Simulation summary

compound, symmetry, case, theory, remark, result, lab value
rock-salt cadmium oxide, -, -, r2SCAN, doubtful: so small a gap may close between the k-points, computed bandgap 0.04 eV, "band gap 0.8 eV (rock-salt, 298 K, indirect)"
In3Al2P3Sb2, #8, "neutral P-site vacancy (next to 1 Al and 3 In), 30-atom cell", PBEsol, doubtful, total spin moment per cell 0.319 Bohr magnetons; largest local spin magnetic moment μ_spin 0.026 Bohr magnetons, -
CaLaO4, Cm, "(010) surface, 6.0 Å film", PBEsol, -, "near-Fermi-level density of states (DOS, window half-width ≈ 0.2 eV) 1.108 states/eV per atom", -
CoAgAl2, #164, -, r2SCAN-L, -, total magnetic moment per atom 0.22 μ_B/atom, -
(010)-oriented Ti2TaAl3 surface, #65, 5.9 Å film, HISS, -, computed bandgap 0.00 eV, -
SrMg2Rh, #63, "Ca atom occupying a Mg lattice site, 1 in 16", r2SCAN+SOC, doubtful: it includes the strain energy of another functional's geometry, ΔE_sub 0.34 eV, -
ScNi2, #227, "Y atom occupying a Sc lattice site, 1 in 8", r2SCAN, -, lattice parameter a 6.890 angstrom; avg. dopant–NN distance (16 neighbors) 2.927 angstrom; atomic volume change ΔΩ/Ω0 1.572 %, -
YTiF6, Fm-3m, "(001) surface, 8.2 Å film", PBEsol, -, largest local spin magnetic moment μ_spin 0.688 Bohr magnetons, -
rock-salt MgSe, Fm-3m, "Mo substituting for Mg, 1 in 27", PBEsol+DMFT, -, largest long-lived d-shell local moment in the paramagnetic state 2.001 Bohr magnetons; largest instantaneous d-shell magnetic moment 2.256 Bohr magnetons, -
(0001)-oriented Pt2Au surface, #164, 7.0 Å film, EAM (force field), -, surface energy per unit area 1.64 J/m^2, -
SnPb2TeO4Br2, Amm2, -, MS0, -, directionally averaged hole effective mass (harmonic mean) 1.264 m₀, -
AuCr4GaS8, #216, "Zn atom occupying an Au lattice site, 1 in 4", PBEsol+DMFT, not the ground state, largest long-lived d-shell local moment in the paramagnetic state 3.037 Bohr magnetons; largest instantaneous d-shell magnetic moment 3.274 Bohr magnetons, -